First-principles data

According to LDA on r²SCAN+rVV10 geometries, an isolated slab with 6 metal-atom layers built from bulk P21/c Hf0.5Zr0.5O2 in the (-111) orientation (Hf and Zr in alternate planes, with 2 H2O taken up on each face, doped with 2 Y for Hf and 1 O vacancy per 44 Å² cell, dopants in the outermost cation layer at the face with the higher vacuum level before doping) (remark: the same calculation in r2SCAN+rVV10 missed its lab check) has an energy of segregation from the film centre (negative if exothermic) of -0.875 eV per Y.